Calculations on the aqueous cleavage of the Si-N bond of Si(CH3)(NH2)2-NHSiH3 (a cluster model of SiCN) by two HF (3 further explicit waters, etchant at 1 mol/L, its parts already together, an alternative to the lowest path found, associative path) with PBE0-D3(BJ)/SMD//B3LYP-D4 (remark: this method missed its lab check; ωB97M-V's Si-N barriers are far below those from measured etch rates) yield a Gibbs free energy barrier at 25 °C (largest rise from the reactants or any preceding minimum) of 42.3 kJ mol⁻¹.

Calculations on the aqueous cleavage of the Si-O bond of Si(OSiH3)F2-OSiH3 (a cluster model of SiO2) by OH⁻ (2 further explicit waters, etchant at 1 mol/L, associative path) with DLPNO-CCSD(T)/CBS//B3LYP-D4 plus ωB97M-V/SMD solvation (remark: this method missed its lab check) yield a Gibbs free energy barrier at 25 °C (largest rise from the reactants or any preceding minimum) of 62.0 kJ mol⁻¹ and a log₁₀(k_TST/s⁻¹) per bond (25 °C, [etchant] = 1 M) of 1.9.

With PBE0-D3(BJ)/SMD//B3LYP-D4, we obtain for the aqueous cleavage of the Si-O bond of Si(OH)2F-OSi(OH)3 (a cluster model of SiO2) by HF (1 further explicit water, etchant at 1 mol/L, an alternative to the lowest path found, associative path) (remark: this method missed its lab check) a Gibbs free energy barrier at 25 °C (largest rise from the reactants or any preceding minimum) of 59.0 kJ mol⁻¹.

With PBE0-D3(BJ)/SMD//B3LYP-D4, we obtain for the aqueous cleavage of the Hf-O bond of HfF3-OSi(OH)3 (a cluster model of a silicate of Hf) by HF (3 further explicit waters, etchant at 1 mol/L, an alternative to the lowest path found, a path on which the metal first binds the new group) (remark: this method missed its lab check; the metal has fewer neighbors than in many solids, so may react far more easily than its film; the metal may hold too few waters; ωB97M-V's barriers on metals are below measured ones; forms with a further bridge, which can be much lower, were left out) a Gibbs free energy barrier at 25 °C (largest rise from the reactants or any preceding minimum) of 46.4 kJ mol⁻¹.

Calculations on the aqueous cleavage of the Si-Si bond of SiHF2-SiH3 (a cluster model of silicon) by water (helped by NH3) (3 further explicit waters, etchant at 1 mol/L, an alternative to the lowest path found, associative path) with PBE0-D3(BJ)/SMD//B3LYP-D4 (remark: this method missed its lab check) yield a Gibbs free energy barrier at 25 °C (largest rise from the reactants or any preceding minimum) of 56.8 kJ mol⁻¹.

With ωB97M-V/SMD//B3LYP-D4, we obtain for the breaking of the Si-Ge bond in a cluster model of SiGe, SiH2(GeH3)-GeH3, on reaction with F⁻ in the aqueous phase (2 further explicit waters, etchant at 1 mol/L, associative path) (remark: this method missed its lab check; ωB97M-V's barriers for Ge and SiGe are far above those from measured etch rates) a Gibbs free energy barrier at 25 °C (largest rise from the reactants or any preceding minimum) of 63.2 kJ mol⁻¹, a log₁₀(k_TST/s⁻¹) per bond (25 °C, [etchant] = 1 M) of 1.7 and a log_10 of the per-bond second-order Eyring rate constant (M⁻¹ s⁻¹) at 25 °C in the dilute limit of 1.7.

With LC-ωPBE-D3(BJ)/SMD//B3LYP-D4, we obtain for the aqueous cleavage of the Si-N bond of SiF3-NHSi(CH3)3 (a cluster model of SiCN) by H3PO4 (3 further explicit waters, etchant at 1 mol/L, associative path) (remark: this method missed its lab check; rough, as its top isn't a saddle; ωB97M-V's Si-N barriers are far below those from measured etch rates) a Gibbs free energy barrier at 25 °C (largest rise from the reactants or any preceding minimum) of 70.2 kJ mol⁻¹ and a log₁₀(k_TST/s⁻¹) per bond (25 °C, [etchant] = 1 M) of 0.5.

Calculations on the aqueous cleavage of the Si-O bond of Si(OH)2-O in the ring Si(OH)2O(SiH2O)4 (a cluster model of SiO2) by HF2⁻ (3 further explicit waters, etchant at 1 mol/L, associative path) with ωB97M-V/C-PCM//B3LYP-D4 (remark: this method missed its lab check; rough, as its top isn't a saddle) yield a Gibbs free energy barrier at 25 °C (largest rise from the reactants or any preceding minimum) of 42.8 kJ mol⁻¹ and a log₁₀(k_TST/s⁻¹) per bond (25 °C, [etchant] = 1 M) of 5.3.

Calculations on the aqueous oxidation of the Si-Si bond of SiH(OSiH3)2-SiH3 (a cluster model of silicon's native oxide) by H2SO5 (3 further explicit waters, etchant at 1 mol/L, its parts already together, one-step oxidation) with ωB97M-V/SMD//B3LYP-D4 (remark: this method missed its lab check) yield a Gibbs free energy barrier at 25 °C (largest rise from the reactants or any preceding minimum) of 96.5 kJ mol⁻¹ and a log10 of the per-bond transition state theory rate in s⁻¹ at 25 °C with 1 M preformed etchant complex of -4.1.

Calculations on NH3-assisted hydrolysis of the Si–N bond in the silicon nitride cluster model Si(NHSiH3)F2-NHSiH3 in aqueous solution (3 further explicit waters, etchant at 1 mol/L, an alternative to the lowest path found, associative path) with LC-ωPBE-D3(BJ)/SMD//B3LYP-D4 (remark: this method missed its lab check; ωB97M-V's Si-N barriers are far below those from measured etch rates) yield a Gibbs free energy barrier at 25 °C (largest rise from the reactants or any preceding minimum) of 41.8 kJ mol⁻¹.

With ωB97M-V/SMD//B3LYP-D4, we obtain for the aqueous cleavage of the Si-Si bond of SiF2-Si on an edge of a ten-atom cage cut from silicon and capped with H, as on a (100) face (a cluster model of silicon) by F⁻ with NH4⁺ (3 further explicit waters, etchant at 1 mol/L, its parts already together, an alternative to the lowest path found, associative path) (remark: this method missed its lab check; rough, as a constrained structure stands in for a saddle) a Gibbs free energy barrier at 25 °C (largest rise from the reactants or any preceding minimum) of 54.8 kJ mol⁻¹.

With ωB97M-V/SMD//B3LYP-D4, we obtain for the aqueous reaction of HF with Si(OH)3–NH2 (a molecular model of silicon nitride) to cleave the Si–N linkage (2 further explicit waters, etchant at 1 mol/L, associative path) (remark: this method missed its lab check; ωB97M-V's Si-N barriers are far below those from measured etch rates) a Gibbs free energy barrier at 25 °C (largest rise from the reactants or any preceding minimum) of 21.9 kJ mol⁻¹ and a log₁₀(k_TST/s⁻¹) per bond (25 °C, [etchant] = 1 M) of 9.0.

Calculations on the splitting of the silicon model compound SiH2(SiH3)-SiH3 at the Si-Si bond by HF in water (2 further explicit waters, etchant at 1 mol/L, associative path) with ωB97M-V/C-PCM//B3LYP-D4 (remark: this method missed its lab check) yield a Gibbs free energy barrier at 25 °C (largest rise from the reactants or any preceding minimum) of 143.2 kJ mol⁻¹ and a log₁₀(k_TST/s⁻¹) per bond (25 °C, [etchant] = 1 M) of -12.3.

With LC-ωPBE-D3(BJ)/SMD//B3LYP-D4, we obtain for the aqueous cleavage of the Si-H bond of SiH(OH)2-H by water (3 further explicit waters, in pure water, associative path) (remark: this method missed its lab check) a Gibbs free energy barrier at 25 °C (largest rise from the reactants or any preceding minimum) of 103.3 kJ mol⁻¹ and a log10 of the Eyring rate constant per bond (s⁻¹) in pure water at 25 °C of -5.3.

Calculations on the Si-O bond-breaking step in wet etching of SiO2 (modeled by the SiF3-OSiH3 cluster) by liquid water (6 further explicit waters, in pure water, associative path) with LC-ωPBE-D3(BJ)/SMD//B3LYP-D4 (remark: this method missed its lab check; rough, as its top isn't a saddle) yield an activation free energy at 25 °C (largest rise from the reactants or any earlier minimum, on or off the pathway) of 33.6 kJ mol⁻¹ and a log10 of the Eyring rate constant per bond (s⁻¹) in pure water at 25 °C of 6.9.

Calculations on the aqueous cleavage of the Si-Si bond of Si(OH)3-Si(SiH3)(GeH3)2 (a cluster model of SiGe) by HF2⁻ (3 further explicit waters, etchant at 1 mol/L, associative path) with PBE0-D3(BJ)/SMD//B3LYP-D4 (remark: this method missed its lab check) yield a Gibbs free energy barrier at 25 °C (largest rise from the reactants or any preceding minimum) of 56.7 kJ mol⁻¹ and a log₁₀(k_TST/s⁻¹) per bond (25 °C, [etchant] = 1 M) of 2.9.

Calculations on Ge–H bond oxidation in GeH3-H by aqueous H2SO5 (3 further explicit waters, etchant at 1 mol/L, its parts already together, one-step oxidation) with LC-ωPBE-D3(BJ)/SMD//B3LYP-D4 (remark: this method missed its lab check; B3LYP-D4 and ωB97M-V disagree, so the saddle may be misplaced; ωB97M-V's barriers for Ge and SiGe are far above those from measured etch rates) yield a Gibbs free energy barrier at 25 °C (largest rise from the reactants or any preceding minimum) of 147.0 kJ mol⁻¹ and a log10 of the per-bond transition state theory rate in s⁻¹ at 25 °C with 1 M preformed etchant complex of -13.0.

With ωB97M-V/SMD//B3LYP-D4, we obtain for the aqueous cleavage of the Si-O bond of Si(CH3)2-O in the ring Si(CH3)2O(SiH2O)3 (a cluster model of a low-k organosilicate) by F⁻ (3 further explicit waters, etchant at 1 mol/L, associative path) (remark: this method missed its lab check) a Gibbs free energy barrier at 25 °C (largest rise from the reactants or any preceding minimum) of 78.4 kJ mol⁻¹, a log₁₀(k_TST/s⁻¹) per bond (25 °C, [etchant] = 1 M) of -0.9 and a log_10 of the per-bond second-order Eyring rate constant (M⁻¹ s⁻¹) at 25 °C in the dilute limit of -0.9.

Calculations on the reaction of the HfO2 model cluster Hf(OH)3-OHf(OH)3 with HF2⁻ and NH4⁺ in water that breaks the Hf–O bond (3 further explicit waters, etchant at 1 mol/L, its parts already together, an alternative to the lowest path found, a path on which the metal first binds the new group) with LC-ωPBE-D3(BJ)/SMD//B3LYP-D4 (remark: this method missed its lab check; the metal has fewer neighbors than in many solids, so may react far more easily than its film; the metal may hold too few waters; ωB97M-V's barriers on metals are below measured ones; forms with a further bridge, which can be much lower, were left out) yield a Gibbs free energy barrier at 25 °C (largest rise from the reactants or any preceding minimum) of 52.1 kJ mol⁻¹.

With ωB97M-V/SMD//B3LYP-D4, we obtain for the Si-C hydrolysis step in acidic wet etching of low-k OSG (modeled by the Si(OH)3-CH3 cluster) with aqueous H3O⁺ (1 further explicit water, etchant at 1 mol/L, an alternative to the lowest path found, direct path with no adduct) (remark: this method missed its lab check; with so few waters the barrier may be far off) a Gibbs free energy barrier at 25 °C (largest rise from the reactants or any preceding minimum) of 165.4 kJ mol⁻¹.

Calculations on the aqueous oxidation of the Si-H bond of SiH2(CH3)-H (a cluster model of hydrogen-rich SiC or SiCO) by peracetic acid (3 further explicit waters, etchant at 1 mol/L, an alternative to the lowest path found, one-step oxidation) with ωB97M-V/C-PCM//B3LYP-D4 (remark: this method missed its lab check) yield a Gibbs free energy barrier at 25 °C (largest rise from the reactants or any preceding minimum) of 156.6 kJ mol⁻¹.

Calculations on the aqueous cleavage of the Si-N bond of Si(NH2)3-NHSi(OH)3 (a cluster model of silicon nitride) by HF with H3O⁺ (3 further explicit waters, etchant at 1 mol/L, its parts already together, associative path) with ωB97M-V/SMD//B3LYP-D4 (remark: this method missed its lab check; probably overstates the barrier, as another protonated group would leave first; ωB97M-V's Si-N barriers are far below those from measured etch rates) yield a Gibbs free energy barrier at 25 °C (largest rise from the reactants or any preceding minimum) of 56.8 kJ mol⁻¹ and a log10 of the per-bond transition state theory rate in s⁻¹ at 25 °C with 1 M preformed etchant complex of 2.9.

With LC-ωPBE-D3(BJ)/SMD//B3LYP-D4, we obtain for the aqueous cleavage of the Zn-O bond of Zn(OH)(H2O)2-OSn(OH)3 (a cluster model of an oxide of In, Ga, Zn or Sn, such as IGZO or ITO) by HF with H3O⁺ (3 further explicit waters, etchant at 1 mol/L, its parts already together, a path on which the metal first binds the new group) (remark: this method missed its lab check; the metal has fewer neighbors than in many solids, so may react far more easily than its film; the metal may hold too few waters; ωB97M-V's barriers on metals are below measured ones; forms with a further bridge, which can be much lower, were left out) a Gibbs free energy barrier at 25 °C (largest rise from the reactants or any preceding minimum) of 38.2 kJ mol⁻¹ and a log10 of the per-bond transition state theory rate in s⁻¹ at 25 °C with 1 M preformed etchant complex of 6.1.

With ωB97M-V/SMD//B3LYP-D4, we obtain for the aqueous oxidation of the Si-Sn bond of SiH3-SnH3 (a cluster model of SiGeSn) by peracetic acid (3 further explicit waters, etchant at 1 mol/L, a second alternative to the lowest path found, multistep oxidation) (remark: this method missed its lab check; rough, as a constrained structure stands in for a saddle) a Gibbs free energy barrier at 25 °C (largest rise from the reactants or any preceding minimum) of 111.6 kJ mol⁻¹.